| compound | space group | case | theory | remark | formation enthalpy [eV] |
|---|---|---|---|---|---|
| monoclinic ordered Hf0.5Ti0.5O2 | #7 | point defect Ti_Hf×, 24-atom cell, from the pure elements | SevenNet-0 (machine-learned potential) | doubtful: it relaxed to a cell whose proportions differ from the given one's by over 8% | 1.66 |